- Cs2RbF3 (I4/mmm, No. 139), (110) plane strained biaxially by +1.2%: DFT (PBE) atomic volume 27.6 Å³/atom
- Cu3Sn (P63/mmc, No. 194): PET-OMAD-S (machine-learned potential) formation energy from the elements -0.02 eV atom⁻¹; vs experiment: Cu3Sn (ε): formation enthalpy -30 kJ/mol
- WMoS2Te2, sheet, +1% biaxial strain in its plane: SCAN computed energy gap 1.23 eV
- Be3CaO4 (I-42m, No. 121): DFT (PBE) incompressibility 146 GPa